DFT results

RPBE on rescaled r²SCAN geometries run on MoP (P6̄m2, No. 187), free-standing 1.75 nm thick (0001) film, 11 atomic layers, Mo-terminated on both sides, ordered O adlayer of 5.5 atoms/nm² on the top surface, T = 300 K, transport along [112̄0] (remark: not checked against measurements) finished: ballistic conductance per width (Fermi level shifted by -0.2 eV) = 11.7 G₀/nm, ballistic conductance per width (Fermi level shifted by -0.1 eV) = 11.4 G₀/nm, ballistic conductance per width (Fermi level shifted by +0.1 eV) = 11.6 G₀/nm, ballistic conductance per width (Fermi level shifted by +0.2 eV) = 11.2 G₀/nm
HSE06 ΔSCF on r²SCAN geometries run on m-HfO₂, Ti_Hf–V_O center, charge +2, on the O site with 3 Hf at 2.04 to 2.14 Å, atom: O with 1 Ti at 1.90 Å and 2 Hf at 2.18 to 2.19 Å, 1.9 Å from the defect (remark: such values missed their lab check) finished: core-level O 1s binding-energy shift (relative to the same site in the perfect crystal) = 0.55 eV, core-level O 1s binding-energy shift (relative to the mean over O's sites in the perfect crystal) = 0.29 eV
r2SCAN run on CuAu-I ordered InGaAs2 (P-4m2), vacancy of Ga, an ordered alloy, in its lowest form at each charge (remark: the spin is unsure; not checked against measurements) finished: relaxation volume (charge -1, Fermi level at the valence band top) = -13.9 Å³, relaxation volume (charge -1, Fermi level at the conduction band bottom) = -29.3 Å³, slope of the formation energy with tensile biaxial strain in the (001) plane (charge -1, Fermi level at the valence band top) = 48 meV/%, slope of the formation energy with tensile strain under uniaxial stress along [100] of the tetragonal cell (charge -1, Fermi level at the valence band top, minimum over orientations) = -1 meV/%, slope of the formation energy with tensile strain under uniaxial stress along [100] of the tetragonal cell (charge -1, Fermi level at the valence band top, maximum over orientations) = 49 meV/%
rev-vdW-DF2 run on cyclo[CCCH₂CHCCHCHCH₂]* + * → cyclo[CCCH₂CHCCCHCH₂]* + H* over Rh(211) (remark: not checked against measurements) finished: reaction energy (each species adsorbed separately) = -0.33 eV
CCSD(T)//PBE0-D3(BJ) run on gas-phase reaction [ZnH(OtBu)]2 → 2 ZnH(OtBu) (remark: not checked against measurements) finished: dissociation enthalpy at 298 K = 187.0 kJ/mol
r²SCAN+rVV10 run on Ti-substituted Pca2₁ HfO₂, 18.8% of cation sites, 0 GPa, Hf₂₆Ti₆O₆₄ quasirandom supercell, single configuration finished: mean Born effective charge of Ti = 5.23 e, mean Born effective charge of Hf = 5.28 e, mean Born effective charge of O = -2.63 e
RPBE on r²SCAN geometries run on Ta vacancy in amorphous Ta₄₀W₃₅Si₂₅, mean value over the sites sampled (remark: not checked against measurements; a learned potential made the glass; only 2 sites gave a value; sites were chosen for an easy hop of the host's atom) finished: formation energy (against bulk Ta) = 2.65 eV
RPBE-D3//r²SCAN+rVV10 run on XeF₂/hydroxylated anatase TiO₂(001), terminal OH density 4.7 nm⁻², coverage 0.78 per nm², reacted: split into Xe (unbound) and 2 × F (on Ti), 2 Xe-F bonds opened (remark: not checked against measurements; the real surface's reconstruction is left out; other products may be lower) finished: reactive adsorption energy from the gas (negative if exothermic) = -1.67 eV
r²SCAN+rVV10 run on OH-terminated amorphous SiO₂ (4.1 OH nm⁻²), reaction O-H* + HfCp(NMe2)3 → O-Hf(C5H5)(NMe2)2* + HNMe2 (HfCp(NMe2)3 = (cyclopentadienyl)tris(dimethylamido)hafnium) at a full inhibitor layer of 2,2,6,6-tetramethyl-3,5-heptanedione (enol) (bound by Hthd + OH* → C11H19O2* + H2O; 1.4 per nm²), less one molecule per cell,, 1.45 nm² of surface per supercell (remark: not checked against measurements; one patch of a glass that a learned potential made; the slab has a lower form) finished: reaction energy (from the separated reactants to the adsorbed products) = -1.80 eV, reaction energy (from the separated reactants to the separated products) = -1.61 eV
r²SCAN+rVV10 run on pseudomorphic Pd on Ir(111) (remark: this method missed its lab check on wetting) finished: binding energy per atom of the first monolayer against free atoms (positive if bound) = 4.76 eV, energy per atom to bury the first monolayer under the substrate's top layer = 0.58 eV
r²SCAN+rVV10 run on tetragonal polymorph of ZrO₂ (P42/nmc) with 6.25% of its cation sites taken by La and 6.25% by Ta, polar-phase (001) in-plane lattice, ε∥ = -2%, this phase in its lowest-energy epitaxial orientation, single quasirandom Zr₂₈La₂Ta₂O₆₄ supercell (remark: not checked against measurements) finished: mean optical permittivity = 5.09
rev-vdW-DF2 run on cyclo[CH₂CH₂CHCHCH] ring adsorbed on Si-terminated PtSi(011) (b < a < c setting) (remark: this method missed its lab check) finished: formation energy (against CH4(g) and H2(g)) = 3.54 eV
HISS + transition-state theory with a kT/h prefactor run on regular silicon-silicon bond near the interface of SiO₂ on Si₀.₅Ge₀.₅(001) biaxially strained to match silicon, 1.6 Å into the Si0.5Ge0.5 from interface 1, total charge 0, reaction: Si-Si + H2 → Si-H + H-Si (remark: one path at one site in one model; not checked against measurements) finished: log10 of the zero-point-corrected reverse rate per second (at 125 °C) = -9.8, log10 of the zero-point-corrected reverse rate per second (at 400 °C) = -0.3
r²SCAN+rVV10 run on initially bare Si(111), with adatoms and rest atoms (2×2), after adsorbing 7.8 H per nm², 1.53 nm² cell (remark: a rebuilt layer, which a real surface needn't reach; this method missed its lab check on level shifts) finished: highest occupied level of the slab (relative to vacuum) = -4.88 eV, lowest unoccupied level of the slab (relative to vacuum) = -3.59 eV
RPBE//rev-vdW-DF2 run on reaction Ti(CH3CH(CH3)O)2(NH)* → Ti(CH3CH(CH3)O)(NH)* + CH3CH(CH3)O* on N/Ti-terminated TiN(100) finished: activation barrier from the adsorbed reactant = 1.72 eV
HSE06 ΔSCF on r²SCAN+rVV10 geometries run on hydroxyl-terminated α-Al₂O₃(0001) at a bridging OH coverage of 15.3 nm⁻², surface O atom (bonded to H and 2 Al, and to Ti of the adsorbate; donating 2 H bonds to O; 0.1 Å below the adsorbate-free surface's top heavy atom) beside the adsorbed product of the step O-H* + O-TiCl3* → (O)2TiCl2* + HCl (earlier: TiCl4 binds at O-H and loses Cl as HCl), at a coverage of 0.73/nm² (remark: its lab check passed, but had no case like this; the product may have lower forms) finished: core-level O 1s binding energy (from the vacuum level of the adsorbate-free surface, calibrated to one measured line) = 535.97 eV, core-level O 1s binding-energy shift (relative to the substrate's own line) = 1.81 eV
PBEsol (partly with r²SCAN force constants) + T-matrix and Boltzmann transport run on zinc-blende GeSi (F-43m), Ga on Ge's site, ordered model, charge -1, no free-carrier scattering, 1e20 defects/cm³ (remark: the same calculation in r2SCAN missed its lab check on dopants that give free carriers; the real, disordered material conducts heat much less well) finished: lattice thermal conductivity at 300 K (free paths limited by boundaries to 20 nm) = 9.26 W/(m K), lattice thermal conductivity at 300 K (free paths limited by boundaries to 100 nm) = 23.7 W/(m K), lattice thermal conductivity at 300 K (free paths limited by boundaries to 1000 nm) = 54.2 W/(m K)
r2SCAN run on Al interstitial in hydrogenated amorphous silicon nitride (a-SiN:H, 20 at.% H), q = +1, ensemble mean over amorphous models, lowest-energy site in each (remark: this method missed its lab check; the glass is a bond-switching model; the guest binds to a flaw of the glass in some cells) finished: distance from Al to its nearest atom = 1.68 Å
r²SCAN+rVV10 run on BuPO3H2 adsorbed on bare β-Mo2N(001), intact molecule, surface coverage 0.69 nm^-2 (remark: this method missed its lab check; partly dissociated, with a bond stretched by over 18%; the surface is metastable, as it has a lower form; at best metastable, as a reacted form is lower in r2SCAN+rVV10) finished: adsorption energy (negative if bound) = -2.86 eV
r²SCAN with half a core hole run on a-In–Ga–Zn–O with cation ratio In:Ga:Zn = 1:3:2, O atom (neighbours Ga at 1.90 Å (which has 5 O), In at 2.09 Å (5 O), In at 2.22 Å (6 O)), defect-free quenched configuration #2, spectral broadening 1 eV, measured ZnO peak used as the energy calibration standard (remark: not checked against measurements; a learned potential made the glass) finished: peak cross-section of the O K-edge absorption (1st of 3 peaks) = 1.11 Mb, peak cross-section of the O K-edge absorption (2nd of 3 peaks) = 0.64 Mb, peak cross-section of the O K-edge absorption (3rd of 3 peaks) = 0.55 Mb
rev-vdW-DF2//r²SCAN+rVV10 run on amorphous Si₃N₄ surface with 4.3 NH₂ nm⁻² and 4.3 NH nm⁻², reaction N-H* + Hf(OtBu)4 → N-Hf(OtBu)3* + tBuOH (Hf(OtBu)4 = tetrakis(tert-butoxo)hafnium) at a full inhibitor layer of acetylacetone (enol) (bound by Hacac + NH2* → C5H7O2* + NH3; 3.4 per nm²), 1.16 nm² of surface per supercell (remark: not checked against measurements; from a constrained structure, not a true saddle; its edge-sharing tetrahedra may be unusually reactive; one patch of a glass that a learned potential made; other bonds change too; the slab has a lower form) finished: transition-state energy (relative to the separated reactants) = 7.45 eV, shift of the transition-state energy by the inhibitor (inhibited less uninhibited surface, each at its best site) = 8.09 eV
HSE06 on r²SCAN geometries run on a-Ga₂O₃, Ga atom (bonded to 4 O; 3.12 Å from the defect) at an O vacancy holding one H (charge +1; as H on metal; the missing O was bonded to 3 Ga; nearest metals Ga at 1.7 Å, Ga at 2.0 Å, Ga at 2.0 Å, Ga at 2.9 Å and Ga at 3.1 Å) (remark: such values missed their lab check; a learned potential made the glass) finished: quadrupole coupling C_Q of ⁷¹Ga = 22.6 MHz
PBE0-D3(BJ) run on gaseous Ti(CF3)(OMe)3 finished: Ti-C distance (centre to ligand) = 2.158 Å, Ti-O distance (centre to ligand) = 1.764 Å, intrinsic atomic orbital charge on the central Ti = 1.39 e, Bader charge on the central Ti = 2.22 e
r²SCAN+rVV10 run on CHF₃ on fluorinated m-ZrO₂(1̄11), surface F density 18.0 × 10¹⁴ cm⁻², intact molecule, surface coverage 0.75 nm^-2 (remark: not checked against measurements; the surface is metastable, as it has a lower form) finished: adsorption energy (negative if bound) = -0.44 eV
RPBE run on TiAl (P4/mmm, No. 123), L10 structure, in tension along [001], other stresses relaxed (remark: not checked against measurements; in r2SCAN an instability sets in before the peak) finished: engineering tensile strain at the peak stress = 35 %
r²SCAN+rVV10 run on one Y atom on free-standing monolayer 1H-MoS2 with a vacancy of one Mo and three of its S neighbours (cut from the upper face), at the transition state for passing through finished: deformation energy of the sheet = 2.29 eV
a mean-field microkinetic model on rev-vdW-DF2 (worse than guessing on published processes) run on thermal ALD cycle Mo(C₆H₆)₂/purge/O₃/purge/H₂/purge for Mo growth on Mo(321), doses: 10 Pa for 2 s then 100 Pa for 10 s then 100 Pa for 10 s, with 5 s purges (remark: this model missed its lab check; every site acts as a step edge in the model; the precursor already loosens a ligand as it lands; the model has no sink for the precursor's carbon, so any that stays limits growth; saturation is unsure, as dense layers rebuild the surface; rests on which adsorbates are assumed to crowd each other; the precursor may go on decomposing, so the real window may end far lower; the film may be impure; by-products leave only because the model's crowding weakens their binding; near this end, the lack of growth may be false, as a ligand can't leave in the model) finished: lowest temperature of the ALD window (scanned from 50 to 400 °C) = 350 °C
r2SCAN run on polar orthorhombic (Pca21) Hf0.5Zr0.5O2 with Fe on 18.8% of the cation sites and compensating vacancies on 4.69% of the O sites, stress-free, one quasi-random Hf13Zr13Fe6O61 cell (remark: not checked against measurements) finished: lattice constant a = 5.222 Å, lattice constant b = 5.025 Å, lattice constant c = 5.060 Å
r²SCAN ΔSCF on r²SCAN+rVV10 geometries run on O-precovered Ru(0001) (0.25 ML, hcp sites, 2×2), C atom (in C4H10Ga; bonded to 2 H, C and Ga; one of 2 alike) of reacted GaEt3 (split into C4H10Ga (on Ru) and C2H5 (on Ru)), at a coverage of 0.99/nm² (remark: not checked against measurements; other products may be lower) finished: core-level C 1s binding-energy shift (relative to C bonded to 2 H, C and Ga in gaseous GaEt3, after adding the adsorbate-free surface's work function) = -1.02 eV, initial-state part of the C 1s shift (relative to C bonded to 2 H, C and Ga in gaseous GaEt3, after adding the adsorbate-free surface's work function) = 1.21 eV, final-state (screening) part of the C 1s shift (relative to C bonded to 2 H, C and Ga in gaseous GaEt3, after adding the adsorbate-free surface's work function) = -2.23 eV
r²SCAN+rVV10 run on H₂ adsorption complex on hydroxylated wz-ZnO(101̄0) (3.0 terminal OH/nm², 3.0 bridging OH/nm², 3.0 H₂O/nm²), intact molecule, surface coverage 0.75 nm^-2 finished: net Bader charge on the adsorbate = 0.00 e, vacuum level shift on adsorption = -0.01 eV
ωB97M-V//ωB97X-D3(BJ) run on gas-phase dissociative electron attachment e⁻ + SiCl3(NMe2) → SiCl2(NMe2) + Cl⁻ (remark: not checked against measurements) finished: thermochemical threshold energy at 0 K = 1.22 eV
PBEsol run on single pseudomorphic atomic layer of Ni on Cu(111) (remark: the added element's arrangement is assumed) finished: work function = 5.3 eV